Crystal & Space group & Functional & Result \\
\hline
As1 P1 Sn1 Zn1 & I2_12_12_1 & DFT-PBEsol & lattice constant a 5.709 Å; lattice constant b 5.739 Å; lattice constant c 11.52 Å; density 5.103 g/cm³; mean distance to the nearest neighbour 2.428 Å \\
Al3 C4 Hf2 & P6_3/mmc & DFT (r2SCAN) & lattice constant a 3.324 Å; lattice constant c 22.05 Å; density 7.647 g/cm³; mean distance to the nearest neighbour 2.095 Å; shortest distance from Al to its first shell of neighbours 1.919 Å; longest distance from Al to its first shell of neighbours 2.041 Å \\